| formula | symmetry | system | functional | remark | result |
|---|---|---|---|---|---|
| amorphous Ta2O5 with 4.7 OH per nm² | - | O atom (in C4H10AlO; bonded to C and Al; accepting an H bond from O) of the adsorbed product of the step O-H* + AlMe2(OiPr) → O-AlMe(OiPr)* + CH4, coverage 0.79 per nm² | HSE06 ΔSCF on r2SCAN+rVV10 geometries | not checked against measurements; one small patch, and a learned potential made the glass; the surface is metastable, as it has a lower form; the product may have lower forms | O 1s core-level shift (CLS) referenced to the O with bonded neighbors C and Al in the free Me2Al(OiPr) molecule -1.10 eV |
| rutile SnO2 | - | Ir at the Sn position, lowest formation energy configuration for each q | hybrid DFT (HSE06) | the supercell may bias an open shell's anisotropy; not checked against measurements | change in formation energy per unit tensile biaxial strain in the (001) plane for charge state +1 with the Fermi level at the valence band maximum 110 meV/%; slope of defect formation energy vs. tensile strain, uniaxial stress along [100], charge +1, Fermi level at the valence band edge 23 meV/% |
| aqueous reaction H3PO4 + In(OH)2(NHInCl2(H2O))(H2O) → P(O)(OH)2(OInCl2(H2O)) + In(OH)2(NH2)(H2O) | - | 1 M undissociated species in pure water, implicit solvent only | DLPNO-CCSD(T)/CBS//B3LYP-D4 plus ωB97M-V/SMD solvation | checked against only a few measurements | Gibbs free energy change for the reaction at 25 °C -31.0 kJ/mol |
| single vanadium adatom on the bare NiSi(010) surface indexed in the Pnma setting with b as the smallest lattice parameter | - | - | r2SCAN+rVV10 | this method missed its lab check on metal adatoms; the adatom is metastable, as it's lower once it enters or rearranges the surface; probably depends on the cell's size; functionals disagree on its spin; the thin slab distorts; the surface is metastable, as it has a lower form | ΔE_ads from the free atom (negative = exothermic) -4.986 eV |
| monoclinic ZrO2 | - | Pd at the Zr position, N↑ − N↓ equivalent to 1 μB at q = -1 and 0 μB at q = -2, higher-lying local minimum at q = -1 | DD-r2SCAN | the carrier changes its orbital on the way; such barriers missed their lab check, and real ones can be far lower | Eb (Marcus), electron capture, q = -1 1.28 eV |
| outward N diffusion at NiAl(100) (Al-terminated) | - | 3 N adatoms per cell (4.5 nm⁻²), the most weakly bound one resurfacing from its preferred site at most 2.15 Å deep to its preferred surface site while the rest remain adsorbed | r2SCAN+rVV10 + harmonic transition-state theory on rescaled rev-vdW-DF2 geometries and vibrations | not checked against measurements; almost no barrier, so only a formal rate | log₁₀(k/s⁻¹) at 200 °C 12.7; log₁₀(k/s⁻¹) at 300 °C 12.8; log₁₀(k/s⁻¹) at 400 °C 12.8 |
| rock salt AlN with P on 4.17% of the anion sites | - | fully relaxed Al48P2N46 supercell | r2SCAN+rVV10 | this method missed its lab check | relative energy (wurtzite phase = 0) 398.9 meV per formula unit |
| interfacial Ge dangling bond (Si₂Ge back-bonds) at SiO2 on unstrained Si0.5Ge0.5(001) | - | 0.5 Å into the Si0.5Ge0.5 from interface 2, total charge 0, reaction: Ge-H + H2O → Ge-OH + H2 | HISS | one path at one site in one model; not checked against measurements | Ea,fwd 2.44 eV |
| GaAs(110) surface carrying 11.8 adsorbed hydrogen atoms per nm², with no adsorbates beforehand | - | cell area 1.35 nm² | rev-vdW-DF2//r2SCAN+rVV10 | a rebuilt layer, which a real surface needn't reach; r2SCAN+rVV10 missed its lab check on level shifts | surface-modification-induced change in vacuum level relative to the electrostatic potential at the slab center 0.23 eV |
| bilayer of SnSSe (Se-Sn-S from the bottom) on SnSSe (S-Sn-Se from the bottom) sliding from AbC AcB to AbC BaC stacking | - | anion positions in capital letters, lowest atomic plane first | HSE06-D3(BJ) on r2SCAN+rVV10 geometries | not checked against measurements | electrostatic potential step change (top − bottom, in vacuum) -7.3 mV; 2D ferroelectric polarization (half the magnitude of the out-of-plane dipole change per area on switching) 0.032 pC/m |
| the reaction SiH2I2* → SiH2I* + I* on Ni-terminated δ-Ni2Si(100) (axes b < a < c) precovered with 5.7 I per nm² | - | 1.05 nm² cell | harmonic transition-state theory on r2SCAN+rVV10//rev-vdW-DF2 | the same calculation in rev-vdW-DF2 missed its lab check on clean surfaces' barriers; a lower path, on which other bonds change too, may exist | log₁₀ of the reaction probability per gas-surface collision at 300 °C, without blocking by the layer -0.9 |
| SiO2 (amorphous, dried, strained and exposed Si, free OH: 1.4/nm²) | - | C atom (bonded to 3 H and C; one of 3 alike) of intact adsorbed (3-aminopropyl)triethoxysilane, θ = 0.69 nm⁻² | r2SCAN ΔSCF on r2SCAN+rVV10 geometries | its lab check passed, but had no case like this; one small patch, and a learned potential made the glass; the surface is metastable, as it has a lower form | BE(C 1s) relative to E_vac of the surface prior to adsorption (single-line experimental calibration) 290.96 eV |
| TaN | P-6m2 | Pt interstitial migration | RPBE on r2SCAN geometries | not checked against measurements; a lower path may be missing | Em in the (001) plane 2.66 eV; upper limit on the migration energy for diffusion in all three dimensions 4.19 eV; highest saddle-point energy along the Pt diffusion path relative to bulk Pt 13.93 eV; migration barrier for purely interstitial diffusion, without occupying a host lattice site 1.33 eV |
| orthorhombic Hf0.5Zr0.5O2(100) on amorphous SiO2 | - | Si atom (bonded to 3 O at 1.74 to 1.93 Å; 3.2 Å from the defect's centre; 1.1 Å into the amorphous SiO2 from the interface) at an O vacancy with 2 La in place of Hf and Zr beside it (charge -2; 0.8 Å into the orthorhombic Hf0.5Zr0.5O2 from the interface) in a stack | HSE06 ΔSCF | atoms' shifts narrowly missed their lab check; one small model of the interface; the alloy is an ordered stand-in; the frozen core made Si's shifts 12% too large in test molecules | ΔBE(Si 2p) vs. the interior mean of defect-free amorphous SiO2 -2.35 eV |
| RuTi | Pm-3m | vacancy-mediated Re diffusion, occupying the Ti lattice site, associated with a missing Ti atom | DFT (r2SCAN) | - | q_Bader(Re) at the transition state 0.15 e; μ(Re) at the transition state 0.59 Bohr magnetons; transition-state relaxation volume 0.5 Å³; closest Re-Ru contact in the saddle-point configuration 2.39 Å |
| a-InGaO (In:Ga = 2:1) | - | O atom (neighbours In at 2.15 Å (which has 5 O), In at 2.21 Å (5 O), In at 2.22 Å (5 O), In at 2.38 Å (6 O); 2.33 Å from the defect) at an O vacancy (charge 0; the missing O was bonded to 2 In and 1 Ga; nearest metals Ga at 1.6 Å, In at 2.0 Å, In at 2.6 Å, In at 3.1 Å and In at 3.4 Å) | r2SCAN with half a core hole | such values missed their lab check; a learned potential made the glass | O K-edge absorption onset shift relative to the same atom without the defect -0.22 eV; centre-of-gravity shift of the O K-edge absorption spectrum with respect to the same atom in the defect-free cell -0.40 eV |
| methyl-terminated OSG (SiCOH) with Me/Si = 1.0 (Si22C22O33H66 cell) | - | reaction Si-CH3 + HBr → Si-Br + CH4 of one molecule with one Si-CH3 bond, for one 1.84 Å Si–C bond selected for low transition-state energy, attacked Si coordinated by 3 O and 1 C, leaving C by 3 H and 1 Si, at 111°, 111° and 112° to the breaking bond | r2SCAN on r2SCAN+rVV10 geometries | barely checked against measurements; the glass is a bond-switching model; probably about 0.2 eV too low, to judge by coupled cluster on molecules | barrier height ΔE‡ relative to the infinitely separated molecule and glass 1.28 eV; activation energy relative to the molecule's lowest-energy state next to the bond 1.51 eV |
| 4H-SiC | - | complex formed by Mg at the Si position and B at the C position, on the quasi-cubic site of C and the quasi-cubic site of Si, net spin 1 μB at charge -2 and 0 μB at charge -3 | HISS | the pair isn't bound at some charges; such barriers missed their lab check, and real ones can be far lower | classical thermal barrier for electron capture from the 1D configuration-coordinate model, starting charge state -2 0.03 eV; Eb (Marcus), electron capture, q = -2 0.03 eV |
| N on Si's site with added H near the interface of nitrided SiO2 on Si(001) | - | 2.6 Å into the Si from interface 1 | hybrid DFT (HSE06) | one site in one model; the passivant doesn't stay bonded at the defect | net spin moment of the cell at charge +1 1 Bohr magnetons; largest atomic Hirshfeld spin population, on Si, charge state +1 0.49 Bohr magnetons |
| near-interface N_O plus H in an a-SiO2/a-InGaZnO4 stack | - | in the amorphous InGaZnO4, 6.3 Å away from interface 2 | DFT (r2SCAN) | one site in one model; the glass itself may hold the carrier; the passivant doesn't stay bonded at the defect; includes a wider rearrangement of the stack; an unsure charge correction; the same calculation in HSE06 missed its lab check | (+6/+2) charge transition level above the VBM of amorphous InGaZnO4 1.00 eV |
| single Al atom on free-standing ML 1T-ZrS2 with a top-bottom S vacancy pair at the shortest possible separation | - | - | rev-vdW-DF2 on r2SCAN+rVV10 geometries | the same calculation in r2SCAN+rVV10 missed its lab check; the empty opening is metastable | most favourable site energy, adatom on the perfect sheet taken as zero 0.00 eV; energy at the top of the pass-through path measured from the adatom state on the pristine monolayer 0.84 eV |
| bixbyite (Ia-3) In2O3 with a hydroxylated (111) face carrying bridging OH at an areal density of 3.4 nm⁻² | - | surface O atom (bonded to 3 In, and to Ga of the adsorbate; 0.4 Å below the adsorbate-free surface's top heavy atom) beside the adsorbed product of the step O-H* + GaEt3 → O-GaEt2* + C2H6, θ = 0.56 nm⁻² | r2SCAN on r2SCAN+rVV10 geometries | the product may have lower forms | ground-state partial charge on O from Bader analysis -1.29 e; final-state Bader charge of O, including the core-hole charge -0.82 e |
| amorphous In-Ga-Zn-O (In:Ga:Zn = 2:3:1) | - | O atom (bonded to 1 In, 1 Ga and 1 Zn; 3.54 Å from the defect) at interstitial H (charge +1; as a hydroxyl; nearest metals Ga at 2.5 Å, Zn at 2.6 Å, Zn at 2.8 Å, In at 2.9 Å and In at 2.9 Å) | DFT (r2SCAN) | not checked against measurements; a learned potential made the glass; without the cell's charged background, about 0.2 eV higher per unit of positive charge; with the core hole its sign may differ | initial-state chemical shift of the O 1s binding energy from its mean in the defect-free film -0.07 eV; defect-induced initial-state shift in the O 1s binding energy of the same atom 0.04 eV |
| the reaction MoI4* → MoI3* + I* on Si-terminated tetragonal MoSi2(112) precovered with 16.9 Si per nm² | - | 1.24 nm² cell | optB88-vdW//rev-vdW-DF2 | the same calculation in rev-vdW-DF2 missed its lab check on clean surfaces' barriers; the surface itself rearranges; the layer rearranges into a lower form than its reference; the layer has a lower arrangement that the search missed; counts from the reactant's rearranged layer | activation energy from the adsorbed reactant 0.22 eV |
| reaction Al(CH3)3* → Al(CH3)2* + CH3* on the Al/Ir termination of IrAl(110) precovered by PF3 at 2.9 per nm² | - | A = 1.02 nm² | harmonic transition-state theory on rev-vdW-DF2 | this method missed its lab check on clean surfaces' barriers; a bond is so stretched that an adsorbate may be little more than its pieces; no saddle, as the path falls straight to the products | common logarithm of the rate constant of the back reaction in s⁻¹ per site, at 300 °C and unit coverages 6.1 |
| reaction Ru(Me-amd)2(CO)2* → Ru(Me-amd)(CO)2* + Me-amd* on Ru(10-15) precovered with 17.7 Si per nm² | - | 1.69 nm² cell, Me-amd: N,N'-dimethylacetamidinate | RPBE//rev-vdW-DF2 | the surface itself rearranges; the layer rearranges into a lower form than its reference; the layer is metastable; DFT didn't follow the whole path | activation energy of the reverse reaction from the separately adsorbed products 3.37 eV |
| amorphous Ga-Zn oxide (Ga:Zn = 1:2) | - | O atom (bonded to 2 Ga and 1 Zn; 1.87 Å from the defect) at interstitial H (charge -1; as a hydroxyl; nearest metals Ga at 2.3 Å, Zn at 2.4 Å, Ga at 2.6 Å, Ga at 2.7 Å and Zn at 2.8 Å) | DFT (r2SCAN) | such values missed their lab check; a learned potential made the glass; it may ionize in a larger cell; metals trap two of the electrons, and in HSE06 such forms are almost never as stable as charge +1 | C_Q(¹⁷O) 5.56 MHz; electric-field-gradient (EFG) asymmetry η 0.53 |
| reaction Cu(P(CH3)3)(acac)(g) + Al(CH3)3(g) → Cu(s) + Al(acac)(CH3)2(g) + P(CH3)3(g) + CH3(g) | - | acac: acetylacetonate | r2SCAN+rVV10//rev-vdW-DF2 | this method missed its lab check, putting depositions too far uphill | reaction energy (electronic) -0.86 eV; free energy change of the reaction at 200 °C, 1 bar of each gas -1.46 eV; free energy change of the reaction at 300 °C, 1 bar of each gas -1.56 eV; free energy change of the reaction at 400 °C, 1 bar of each gas -1.66 eV |
| IrSi | Pnma | interstitial P atom, preferred site, P chemical potential from P2(g) | RPBE on rescaled r2SCAN geometries | not checked against measurements; the lowest interstitial has a host atom off its site, which may take a high barrier to reach; in the undisturbed crystal it would dissolve less, bind to vacancies more strongly and perhaps move faster | solution energy without ZPE correction 1.31 eV; ZPE-corrected solution energy (ZPE from r2SCAN) 1.35 eV |
| a single Sn adatom at a B step (with a triangular microfacet) of Ir(111) | - | - | DFT (PBEsol) | the same calculation in r2SCAN+rVV10 missed its lab check on barriers | upper-terrace diffusion barrier (hopping) 0.141 eV; hop barrier for an adatom attached at the step's foot, moving along the step 0.472 eV; step-down diffusion barrier via the hopping mechanism, relative to the upper-edge site 0.431 eV; ΔEES for the hopping mechanism, ETS(descent) − ETS(terrace) 0.189 eV |
| alpha-Al2O3 | R-3c | interstitial Ta atom, net spin moment: 1 μB for charge +4, 0 μB for charge +3 | HISS + one-dimensional multiphonon theory with HSE06 coupling | the same atoms are lower as another defect; a lower electronic state was found; an unsure charge correction; one vibration describes it poorly; other routes probably dominate; depends on where the coupling is taken; such values missed their lab check badly, and real capture can be far faster | direct multiphonon electron capture cross-section at 300 K, charge state +4 4.8e-24 cm² |
| dangling bond of N3≡Ga• type near the GaN(0001)/HfO2 interface | - | 0.7 Å into the GaN from interface 1, the Ga face, (0001), of GaN against HfO2, total charge 0, reaction: Ga-H + H′2 → Ga-H′ + HH′ | r2SCAN + transition-state theory with a kT/h prefactor | one path at one site in one model; not checked against measurements | order of magnitude, log10(k/s⁻¹), of the forward rate with zero-point vibrational energy correction at 125 °C -5.6; order of magnitude, log10(k/s⁻¹), of the forward rate with zero-point vibrational energy correction at 400 °C 2.2; decadic logarithm of the ZPVE-corrected rate constant of the reverse reaction in s⁻¹ at 125 °C -5.6; decadic logarithm of the ZPVE-corrected rate constant of the reverse reaction in s⁻¹ at 400 °C 2.2 |